r2SCAN+rVV10 gives a film of cubic CaF₂ (110) on hexagonal MoN (10-10) (remark: this method missed its lab check) a film's static dielectric constant along the surface normal of 7.05.
r2SCAN+rVV10 gives a film of rhombohedral Al₂O₃ (0001) on cubic Ta (111) (remark: this method missed its lab check) a film's static dielectric constant along the surface normal of 11.3.